Calculated properties

MgHg3STe3 (space group R3m)
functional: PET-OMat-S (machine-learned potential)
bulk modulus B$_0$: 36 GPa